DFT results

At the transition-state theory on ωB97M-V//r2SCAN+rVV10 level, the reaction O-H* + HfCl4 → O-HfCl3* + HCl (first ligand exchange) on dried amorphous SiO2, with strained, exposed Si and 1.4 free OH per nm² (1.45 nm² cell) (remark: r2SCAN+rVV10 missed its lab check on barriers; a higher saddle may lie on the way; a lower path may exist; one patch of a glass that a learned potential made) shows a log10 r (r in s⁻¹ per free site), from the gas phase at 1 Torr and 300 °C of 3.6, a log10 r (r in s⁻¹ per free site), from the gas phase at 1 Torr and 400 °C of 3.2, a log10 of the surface reaction rate constant in s⁻¹, starting from the adsorbed state, at 100 °C of 0.5, a log10 of the surface reaction rate constant in s⁻¹, starting from the adsorbed state, at 200 °C of 3.1, a log10 of the surface reaction rate constant in s⁻¹, starting from the adsorbed state, at 300 °C of 4.8 and a log10 of the surface reaction rate constant in s⁻¹, starting from the adsorbed state, at 400 °C of 6.0.
According to transition-state theory on HSE06-D3(BJ)//r2SCAN+rVV10, the etch step CCl4(g) → CCl2 (on 1 O) + 2 Cl (each on 1 Ti) (CCl4 breaking its C-Cl bond) on bare rutile TiO2(110) (1.15 nm² cell) (remark: not checked against measurements; sensitive to the slab's thickness; the saddle may be that of another motion) has a log10 r (r in s⁻¹ per free site) from the gas phase at 1 Torr, 250 °C of -3.5, a log10 r (r in s⁻¹ per free site) from the gas phase at 1 Torr, 600 °C of -1.1, a log10 of the surface reaction rate constant in s⁻¹ at 25 °C, from the adsorbed state of -9.5, a log10 of the surface reaction rate constant in s⁻¹ at 250 °C, from the adsorbed state of 0.2 and a log10 of the surface reaction rate constant in s⁻¹ at 600 °C, from the adsorbed state of 5.3.